First-principles data

Q: What does HSE06 on r2SCAN+rVV10 geometries give for Sr-doped tetragonal (P42/nmc) ZrO2 with Sr on 3.12% of cation sites and compensating vacancies on 1.56% of O sites (zero stress, one Zr31SrO63 special quasirandom structure (SQS)) (remark: not checked against measurements)?
A: The ΔE_HOMO relative to the polar Pca2_1 phase, aligned at the anions is -0.05 eV and the CBM position referenced to the CBM of the polar Pca21 phase, using anion alignment is 0.39 eV.